Computed values

| crystal | symmetry | system | functional | shortest O-Ir distance [Å] | displacement of O off the lattice site [Å] |
|---|---|---|---|---|---|
| Ir | Fm-3m | Cl-O pair (Cl off-centre on a vacant Ir site and O off-centre on a vacant Ir site), 108-site supercell, 2.69 Å apart, on lattice sites 2.72 Å apart, sharing no host neighbours, Cl beside 4 Ir, O beside 3 Ir | r²SCAN | 1.99 | 1.19 |